## In2Al3N5 (space group C2), Mg substituting for Al (site 1 of 2), 1 in 9
DFT (PBEsol) results
calculated largest energy gap near the Fermi level: 1.585 eV
calculated gap between the highest occupied and lowest unoccupied levels: 0.000 eV